DFT results

According to GGA-PBEsol, tetragonal Co2Ti10N5I3 in P-4m2, tetragonal (remark: the magnetic order is undecided) has a magnetization M of 0.10 μB/atom.
According to r²SCAN, orthorhombic Mg2Rh3B2 in Cmmm, orthorhombic has a magnetization M of 0.00 μB/atom.
According to r²SCAN, cubic Sc7TiN8 in Fm-3m, cubic has a magnetization M of 0.00 μB/atom.
According to r²SCAN, tetragonal Na2PdH4 in P4/mmm, tetragonal has a magnetization M of 0.00 μB/atom.
According to r²SCAN, monoclinic Na4GaAlTa2O10 in Cc, monoclinic has a magnetization M of 0.00 μB/atom.
According to r2SCAN+rVV10, AgAsSe2 in R-3 has a magnetization M of 0.00 μB/atom.
According to r2SCAN+rVV10, tetragonal Cd2SiTe4 in I-4, tetragonal has a magnetization M of 0.00 μB/atom.
According to r²SCAN, monoclinic Cs4Re2O9 in P21, monoclinic has a magnetization M of 0.00 μB/atom.
According to r²SCAN, orthorhombic ZnGa2GeN4 in Pmc21, orthorhombic has a magnetization M of 0.00 μB/atom.
According to r²SCAN, orthorhombic BaNbO2N in Pmc21, orthorhombic has a magnetization M of 0.00 μB/atom.
At the r²SCAN level, tetragonal Zr5Cu4 in I4/mmm, tetragonal (remark: the magnetic order is undecided) shows a magnetization M of 0.00 μB/atom.
At the r²SCAN level, CsNaSnF6 in Pbcn shows a magnetization M of 0.00 μB/atom.